Calculated properties

crystal & space group & system & theory & result \\
\hline
Lu2Sc2C3 & I213 & temperature: 600, carriers: holes, doping: 19 & r2SCAN's bands with HSE06's correction to the gap (with spin-orbit coupling) & computed Eg (with SOC) 1.13 eV \\
Bi2Se3 (bismuth selenide) & Fddd & (011) facet & r2SCAN+rVV10 & surface energy σ 0.38 J/m2 \\
NiPd2P4S2 & P21/c & - & r2SCAN+rVV10 & modulus of rigidity 37 GPa; tensile modulus 96 GPa \\
KTa2RuTe3 & P21/m & - & DFT (r2SCAN) & plasma frequency along the a axis 0.13 eV; plasma energy along the b direction 2.62 eV; ħω_p,c 0.20 eV; maximum-to-median ratio of the three plasma frequency components, calculated with r2SCAN 8.7 \\